hexagonal La₂O₃ (No. 164), La-site Ge next to a La monovacancy by HSE06 (remark: the host may rearrange around Ge_La–v_La(+1); Ge_La–v_La can rearrange into a lower defect; the host may rearrange around v_La(0)) → complex binding energy for Fermi level at the host's own trapped hole's level (positive = bound) 0.58 eV